SevenNet-0 (machine-learned potential) predicts that Ni3Cu5 in P2/m has a heat of formation of 0.03 eV per atom.
DFT (PBEsol) predicts that InCo4Fe2Si in R-3m, no. 166 (remark: doubtful: it includes the strain energy of another functional's geometry) has a heat of formation of -0.14 eV per atom.